When NbS (#187) is calculated with r²SCAN, the ρ$_{ph}$(300 K) along the best-conducting direction (r2SCAN, SOC-corrected where applicable) is 12.98 μΩ cm.
When LiTi4N5 (C2/m) is calculated with r²SCAN, the ρ$_{ph}$(300 K) along the best-conducting direction (r2SCAN, SOC-corrected where applicable) is 28.96 μΩ cm and the phonon-limited mass resistivity at room temperature is 151.7 μΩ cm g/cm³.
We ran r²SCAN on ScZr$_{4}$N$_{5}$ (#87) and found that its ρ$_{ph}$(300 K) along the best-conducting direction (r2SCAN, SOC-corrected where applicable) is 13.05 μΩ cm.
When Y$_{2}$Pd$_{4}$P$_{3}$ (#119) is calculated with r²SCAN, the ρ$_{ph}$(300 K) along the best-conducting direction (r2SCAN, SOC-corrected where applicable) is 46.53 μΩ cm.
We ran r²SCAN on MgNi$_{5}$As$_{2}$ (#71) and found that its ρ$_{ph}$(300 K) along the best-conducting direction (r2SCAN, SOC-corrected where applicable) is 35.25 μΩ cm.
When Y$_{4}$N$_{3}$ (#166) is calculated with r²SCAN, the ρ$_{ph}$(300 K) along the best-conducting direction (r2SCAN, SOC-corrected where applicable) is 21.43 μΩ cm.
When Sc$_{3}$Ni$_{2}$Zn$_{3}$ (#63) (spin-orbit: if heavy) is calculated with r²SCAN, the ρ$_{ph}$(300 K) along the best-conducting direction (r2SCAN, SOC-corrected where applicable) is 37.88 μΩ cm, the ratio of worst-direction to best-direction resistivity in r2SCAN, after any SOC correction is 2.87, the Ziman resistivity ρ$_{e}$-ph at T = 77 K (r²SCAN plus SOC correction, if any) is 8.58 μΩ cm, the temperature coefficient of the phonon-limited resistivity at room temperature (r2SCAN, with any spin-orbit correction) is 0.356 % per K, the r2SCAN Drude scattering time τ of electrons at room temperature, including any SOC correction is 8.0 fs and the ħω_p (r2SCAN, incl. any SOC correction) is 3.55 eV.
We ran r²SCAN on Sc3AlB4 (Pmmm) and found that its ρ$_{ph}$(300 K) along the best-conducting direction (r2SCAN, SOC-corrected where applicable) is 10.74 μΩ cm.
We ran r²SCAN on Y2MgZn3 (P-3m1) (spin-orbit: if heavy) and found that its ρ$_{ph}$(300 K) along the best-conducting direction (r2SCAN, SOC-corrected where applicable) is 33.23 μΩ cm, its ratio of worst-direction to best-direction resistivity in r2SCAN, after any SOC correction is 1.03, its Ziman resistivity ρ$_{e}$-ph at T = 77 K (r²SCAN plus SOC correction, if any) is 6.53 μΩ cm, its temperature coefficient of the phonon-limited resistivity at room temperature (r2SCAN, with any spin-orbit correction) is 0.350 % per K, its r2SCAN Drude scattering time τ of electrons at room temperature, including any SOC correction is 6.7 fs and its ħω_p (r2SCAN, incl. any SOC correction) is 4.65 eV.
We ran r²SCAN on B2 ScAg and found that its ρ$_{ph}$(300 K) along the best-conducting direction (r2SCAN, SOC-corrected where applicable) is 20.42 μΩ cm.
We ran r²SCAN on MAX-phase Mo$_{2}$GaC and found that its ρ$_{ph}$(300 K) along the best-conducting direction (r2SCAN, SOC-corrected where applicable) is 24.73 μΩ cm.
When AuCu3-type ScGa$_{3}$ is calculated with r²SCAN, the ρ$_{ph}$(300 K) along the best-conducting direction (r2SCAN, SOC-corrected where applicable) is 12.63 μΩ cm.
We ran r²SCAN on Y$_{4}$Mg$_{3}$Rh$_{2}$ (#10) and found that its ρ$_{ph}$(300 K) along the best-conducting direction (r2SCAN, SOC-corrected where applicable) is 39.55 μΩ cm.
We ran r²SCAN on Sc2SiSe (Cmcm) and found that its ρ$_{ph}$(300 K) along the best-conducting direction (r2SCAN, SOC-corrected where applicable) is 21.33 μΩ cm.
We ran r²SCAN on Ca$_{2}$Pd$_{6}$P$_{3}$ (#189) and found that its ρ$_{ph}$(300 K) along the best-conducting direction (r2SCAN, SOC-corrected where applicable) is 19.33 μΩ cm.
When ErPdIn (#189) is calculated with r²SCAN, the ρ$_{ph}$(300 K) along the best-conducting direction (r2SCAN, SOC-corrected where applicable) is 28.22 μΩ cm.